First-principles data

formula  space group  system  theory  remark  result
ordered Hf0.5Zr0.5O2  Pc, monoclinic  substitutional W impurity at the Hf site neighboring a substitutional Sr impurity at the Hf site, polar orthorhombic phase, Hf and Zr in alternate (001) planes, charge -2, spin 1, about C1 symmetry, nucleus: O with 2 Zr at 2.08 to 2.35 Å, 1 W at 2.12 Å and 1 Hf at 2.21 Å, 2.12 Å from the atom with the most spin  PBEsol on HSE06 geometries  -  isotropic ¹⁷O hyperfine coupling a 0.91 MHz; axial ¹⁷O hyperfine coupling b (A∥ = a + 2b) 2.12 MHz; quadrupole coupling eQVzz/h of ¹⁷O -2.85 MHz; net spin on the atom (in its Voronoi cell) 0.052 electrons
hydroxylated α-Al2O3(0001) (15.3 bridging OH/nm²)  -  band of the Al-O stretch of OH bonded to two Al and Hf (the higher in wavenumber of 2 such; one mode per cell) at the reacting site after the step O-H* + O-HfCl3* → (O)2HfCl2* + HCl (earlier: HfCl4 binds at O-H and loses Cl as HCl), in-plane cell area of 1.4 nm²  PBEsol  the product may have lower forms  mean length of the stretching bonds 1.822 Å
alpha-quartz SiO2  P3221, trigonal  interstitial Li neighboring a substitutional N impurity at the O site, spin state with total moment 1 μB for defect charge -1 and 0 μB for defect charge -2, metastable form of the defect at charge -1  r²SCAN  one charge is never the lowest (negative U); the pair isn't bound at some charges; such values missed their lab check  relaxation energy (charge -1, from the geometry of charge -2) 2.18 eV
amorphous ZrSiO4  -  one triplet O2 molecule, at one cell's lowest site, centred 2.75 Å from the nearest atom of the undisturbed glass, closest contact O to O 2.85 Å  r²SCAN+rVV10  not checked against measurements; a learned potential made the glass; the search can miss sites where the gas takes an electron or reacts  solution energy (from the free gas, negative if bound) -0.30 eV; zero-point correction to the solution energy 0.03 eV
ionizing collision of an electron with a free MoCl4(OH) molecule producing MoCl3(OH) + Cl⁺ + 2e  -  -  CCSD(T)//ωB97X-D3(BJ)  not checked against measurements; some of this molecule's thresholds have a large triples correction  thermochemical threshold energy at 0 K 15.13 eV
amorphous gallium-zinc oxide (1:5 Ga:Zn)  -  O atom (bonded to 4 Zn; 3.44 Å from the defect) at interstitial H (charge -1; as H on metal; nearest metals Zn at 1.6 Å, Zn at 1.7 Å, Ga at 3.3 Å, Zn at 3.4 Å and Zn at 3.5 Å)  r²SCAN  not checked against measurements; a learned potential made the glass; usually not the lowest form at this charge; includes a lasting rearrangement of the glass; without the cell's charged background, about 0.2 eV higher per unit of positive charge; with the core hole its sign may differ  initial-state O 1s binding-energy shift (relative to its element's mean in the defect-free film) 0.10 eV; initial-state O 1s binding-energy shift (relative to the same atom without the defect) 0.11 eV
amorphous InGaZnO4 with 6.9 OH per nm²  -  band of the symmetric Si-Cl stretch of Cl bonded to Si (the 2nd highest in wavenumber of 3 such; one mode per cell) at the reacting site after the step O-H* + Si2Cl6 → O-Si(SiCl3)Cl2* + HCl (SiCl3 = trichlorosilyl), 1.2 nm² cell  rev-vdW-DF2  such values missed their lab check in r2SCAN+rVV10; one small patch, and a learned potential made the glass; the product may have lower forms  harmonic wavenumber 436 cm-1
wurtzite ZnO  P63mc  N on O's site next to Si on Zn's site, charge +1, Cs symmetry, local vibrational mode: the 8th highest of 10, in a phonon gap  r²SCAN  its lab check passed, but had no case like this  isotope shift of the harmonic wavenumber (³⁰Si in place of ²⁸Si at the defect's Si) -0.6 cm-1; isotope shift of the harmonic wavenumber (¹⁵N in place of ¹⁴N at the defect's N) -0.9 cm-1; isotope shift of the harmonic wavenumber (¹⁸O in place of ¹⁶O at an O 1.69 Å from the defect's Si) -9.1 cm-1
amorphous Ga-Zn oxide (Ga:Zn = 1:1)  -  O atom (bonded to 2 Ga and 1 Zn; 2.42 Å from the defect) at interstitial H (charge -1; as a hydroxyl; nearest metals Zn at 2.5 Å, Zn at 2.6 Å, Zn at 3.0 Å, Ga at 3.0 Å and Zn at 3.2 Å)  HSE06 on r²SCAN geometries  such values missed their lab check; a learned potential made the glass; metals trap two of the electrons  quadrupole coupling C_Q of ¹⁷O 4.83 MHz
cubic Y2O3  -  substitutional Sc impurity at the Y site, minimum-energy configuration at every charge state  HSEsol  not checked against measurements  transition level above valence band (0/-1) 5.49 eV; pressure coefficient of the transition level's height above the valence band (0/-1) 19 meV/GPa; pressure coefficient of the transition level's depth below the conduction band (0/-1) 7 meV/GPa
amorphous In-Ga-Zn-O (In:Ga:Zn = 5:1:6)  -  Zn atom (bonded to 3 O and 1 H; to 4 O without the defect; 1.74 Å from the defect) at an O vacancy holding two H (charge +2; as one H on metal and a hydroxyl; the missing O was bonded to 4 Zn; nearest metals Zn at 1.9 Å, Zn at 1.9 Å, Zn at 2.0 Å, Zn at 2.0 Å and Ga at 3.6 Å)  r²SCAN  such values missed their lab check; a learned potential made the glass  quadrupole coupling C_Q of ⁶⁷Zn -20.8 MHz; field-gradient asymmetry η 0.26
first transition state in SiGe etching by aqueous HF with H3O⁺, modeled as Ge-Si bond breaking in the GeH(SiH3)2-SiH3 cluster  -  3 further explicit waters, etchant at 1 mol/L, its parts already together, dissociative path; at this point: Ge-Si breaks and 2 H transfers  B3LYP-D4/C-PCM  -  Ge-Si distance (bond to the leaving group) 2.664 Å; magnitude of the imaginary frequency 1054 cm-1
clean Si(001)-2×1  -  band of the Si-O stretch of OH bonded to Si (mixed with the motion of the slab's own bonds; bend of OH bonded to Si; one mode per cell) at the reacting site after the step H2O(g) → OH* + H* (at the two atoms of one dimer (bare Si and bare Si)), 2.4 nm² cell  r²SCAN+rVV10  the product may have lower forms  mean length of the stretching bonds 1.656 Å; Cartesian force constant between the bond's two atoms (along the bond) 24.7 eV/Å²; share of the named motion in the band 59 %
ZnS  P63mc, hexagonal  wurtzite, (0001)[1-100] shear, all other stress components relaxed  r²SCAN  not checked against measurements  engineering shear strain at the peak stress 30.2 %
amorphous indium-zinc oxide (1:1 In:Zn)  -  H on metal at an O vacancy holding one H (charge -1; with two electrons trapped on metals)  LAK on r²SCAN geometries  such values missed their lab check, which had only other elements; a learned potential made the glass; most sites may ionize in a larger cell; some sites aren't minima in HSE06; most sites are probably less stable than at charge +1  size of the quadrupole coupling C_Q of ²H (mean over 18 sites) 0.058 MHz; size of the quadrupole coupling C_Q of ²H (lowest of 18 sites) 0.034 MHz; size of the quadrupole coupling C_Q of ²H (highest of 18 sites) 0.076 MHz; scatter (1σ) of the size of the quadrupole coupling C_Q of ²H (over 18 sites) 0.014 MHz; size of the quadrupole coupling C_Q of ²H (mean over the 3 sites where it's bonded to 2 In) 0.067 MHz; size of the quadrupole coupling C_Q of ²H (mean over the 4 sites where it's bonded to 1 In and 1 Zn) 0.060 MHz
Si on C's site near the interface of SiO2 on 4H-SiC(1-100)  -  5.6 Å into the 4H-SiC from interface 1, at a site bonded to 4 Si  HSE06  one site in one model; this method missed its lab check  isotropic Si-29 hyperfine coupling of the atom with the most spin (charge state +2) -2.2 MHz
amorphous In-Ga-Zn-O (In:Ga:Zn = 2:1:2)  -  Ga atom (bonded to 4 O; 3.74 Å from the defect) at an O vacancy holding one H (charge +1; as H on metal; the missing O was bonded to 2 In and 1 Zn; nearest metals In at 2.1 Å, Zn at 2.5 Å, Zn at 2.6 Å, In at 2.7 Å and Zn at 3.2 Å)  r²SCAN  not checked against measurements; a learned potential made the glass; without the cell's charged background, about 0.2 eV higher per unit of positive charge; with the core hole its sign may differ  initial-state Ga 1s binding-energy shift (relative to its element's mean in the defect-free film) -0.14 eV; initial-state Ga 1s binding-energy shift (relative to the same atom without the defect) -0.02 eV
amorphous indium-gallium oxide (1:5 In:Ga)  -  O atom (neighbours Ga at 1.84 Å (which has 4 O), Ga at 1.87 Å (5 O), In at 2.39 Å (6 O)), undefected host, quenched structure no. 2, broadening width 1 eV, energies corrected to reproduce the experimental peak in ZnO  LAK with a full core hole on r²SCAN geometries  not checked against measurements; a learned potential made the glass  peak cross-section of the O K-edge absorption (1st of 2 peaks) 1.10 Mb; peak cross-section of the O K-edge absorption (2nd of 2 peaks) 0.99 Mb
rutile TiO2  P42/mnm, tetragonal  substitutional Fe impurity at the Ti site  DD-RSH-CAM  -  distance from the Fe atom to its nearest neighbour, O (charge -2) 2.06 Å; displacement of the Fe atom from the lattice site (charge -2) 0.00 Å
Re  P63/mmc, hexagonal  under uniaxial tension along [2-1-10], all other stress components relaxed  r²SCAN  in r2SCAN the structure is unstable, or nearly so, even before it's strained  volume change (at 1% tensile strain) 0.4 %; volume change (at 2.5% tensile strain) 1.0 %; volume change (at 5% tensile strain) 1.6 %; volume change (at 7.5% tensile strain) 2.1 %
GaN  -  interstitial F neighboring a substitutional Mg impurity at the Ga site, charge -1, spin 1/2, about Cs symmetry, nucleus: Ga with 4 N at 1.95 to 1.96 Å, 2.7 Å from the atom with the most spin  HSE06  the isotropic part lacks core polarization  principal ⁶⁹Ga hyperfine value (smallest in size) -23.3 MHz; principal ⁶⁹Ga hyperfine value (middle in size) -24.9 MHz; principal ⁶⁹Ga hyperfine value (largest in size) -25.9 MHz
β-Ga2O3  C2/m  Hf on Ga's site next to a vacancy of Ga, charge 0, spin 1, on the Ga site with 4 O at a mean 1.84 Å and the Ga site with 4 O at a mean 1.84 Å, about C2h symmetry, nucleus: O with 4 Ga at 1.88 to 2.10 Å, 2.77 Å from the atom with the most spin, mean of 4 alike  DD-PBE0 on HSE06 geometries  -  isotropic ¹⁷O hyperfine coupling a -1.84 MHz; axial ¹⁷O hyperfine coupling b (A∥ = a + 2b) -2.11 MHz; quadrupole coupling eQVzz/h of ¹⁷O -2.30 MHz; net spin on the atom (in its Voronoi cell) 0.021 electrons
amorphous In-Ga-Zn-O (In:Ga:Zn = 1:3:2)  -  O atom (bonded to 2 Ga and 2 Zn; 2.97 Å from the defect) at an O vacancy holding one H (charge +1; as H on metal; the missing O was bonded to 2 Ga and 1 Zn; nearest metals Ga at 1.8 Å, Zn at 2.0 Å, Ga at 2.8 Å, Zn at 3.3 Å and Ga at 3.5 Å)  LAK on r²SCAN geometries  such values missed their lab check; a learned potential made the glass; includes a lasting rearrangement of the glass  quadrupole coupling C_Q of ¹⁷O -2.17 MHz
MgO  -  O vacancy defect neighboring a substitutional Ti impurity at the Mg site, minimum-energy configuration at every charge state  HSE06  not checked against measurements  relaxation volume (charge 0) 4.4 Å³
h-BN  P63/mmc, hexagonal  B vacancy defect neighboring a N-on-B antisite, at the measured lattice, charge 0, spin 1/2, about Cs symmetry, nucleus: B with 3 N at 1.39 to 1.47 Å, 1.39 Å from the atom with the most spin  r²SCAN on HSE06 geometries  in a test radical the isotropic part was over 25% off the all-electron value  isotropic ¹¹B hyperfine coupling a -12.9 MHz; axial ¹¹B hyperfine coupling b (A∥ = a + 2b) 3.60 MHz
TiCl4 + SiCl3 → TiCl3 + SiCl4 reaction with all species adsorbed on Si/Ti-terminated Ti5Si3(0001)  -  -  optB88-vdW//rev-vdW-DF2  the same calculation in rev-vdW-DF2 missed its lab check; the program warned about an electronic state; a much lower path may exist; only an estimate, as no saddle converged; further bonds break past the saddle  activation barrier from the separately adsorbed reactants 1.75 eV
aqueous oxidation of the Si-Ge bond of Si(OH)2-Ge on an edge of a ten-atom cage cut from silicon and capped with H, as on a (100) face, with Si elsewhere (a cluster model of SiGe) by peracetic acid  -  1 M etchant, +3 explicit H2O, multi-step oxidation  LC-ωPBE-D3(BJ)/SMD//B3LYP-D4  this method missed its lab check; the change with temperature is unreliable; ωB97M-V's barriers for Ge and SiGe are far above those from measured etch rates  log10 of the Eyring rate per bond in s⁻¹ (80 °C, 1 mol/L of etchant) -1.7
Ta-doped β-Ga2O3 (C2/m, 2.5% of Ga sites substituted, 9.5×10²⁰ cm⁻³)  -  ordered neutral dopants, site CN = 6 (O neighbors), undoped-host lattice (r2SCAN), site sym. m, w/o SOC  r²SCAN  not checked against measurements  shift of the valence band edge on doping (aligned at the host's cores) -0.046 eV; spectral weight kept by the valence band edge 96 %; share of the valence band edge on Ta 0.0 %; spin splitting of the valence band edge (minority minus majority) 0.001 eV; shift of the conduction band edge on doping (aligned at the host's cores) 0.004 eV; spectral weight kept by the conduction band edge 93 %
Ru  P63/mmc, hexagonal  interstitial O paired with Mg substituting for Ru, supercell size: 96 sites  RPBE on rescaled r²SCAN geometries  not checked against measurements  binding energy (of the most stable configuration found, positive if they attract) 1.017 eV
amorphous In-Ga-Zn oxide (In:Ga:Zn = 5:1:3)  -  O atom (bonded to 2 In and 2 Zn; to 2 In and 1 Zn without the defect; 2.51 Å from the defect) at an O vacancy holding two H (charge 0; as two H on metals; the missing O was bonded to 2 In and 2 Zn; nearest metals In at 2.1 Å, Zn at 2.3 Å, In at 2.4 Å, Zn at 2.6 Å and Zn at 3.7 Å)  HSE06 on r²SCAN geometries  such values missed their lab check; a learned potential made the glass  quadrupole coupling C_Q of ¹⁷O 2.54 MHz
amorphous indium-zinc oxide (5:1 In:Zn)  -  In atom (bonded to 5 O at 2.08 to 2.21 Å), quenched structure 6, no defects  r²SCAN with semicore states  such values missed their lab check, which had only other elements; a learned potential made the glass  quadrupole coupling C_Q of ¹¹⁵In 246 MHz
subsurface interstitial N under the Al-terminated NiAl(100) surface  -  the most weakly bound atom of an adsorbed layer of 4.5 N atoms/nm² (3 per cell), with the others left on the surface, most stable site up to 2.15 Å deep  rev-vdW-DF2  -  largest displacement of a host atom (in the cell, from all its N atoms together) 0.84 Å; strain energy of the host lattice (in the cell, from all its N atoms together) 1.32 eV